Simulation summary

* monoclinic Ge1 O8 Si2 Sn1 in P2, No. 3: HSEsol computed direct gap Eg,dir 4.779 eV